DFT results

crystal; symmetry; case; theory; result
Ga₅N₂P₂As; R3m, No. 160; neutral Hᵢ, 40-atom cell, chemical potentials of the pure elements; r²SCAN; E_form 0.10 eV
Ta₃CN₂; Amm2, No. 38; -; GGA-PBE; "lattice parameter a 2.937 Å; cell parameter along the b axis 9.232 Å; c-axis length 5.220 Å; calculated density 13.68 g/cc; mean nearest-neighbour distance 2.103 Å; shortest interatomic distance d_min 2.049 Å"
Au5CuSn6; P-3m1; neutral Au vacancy (site 3 of 3), 36-atom cell, from the pure elements; GGA-PBEsol; E_form 0.56 eV
costibite CoSbS (100); -; 7.2 Å thick; GGA-PBE; specific surface energy 0.97 J m-2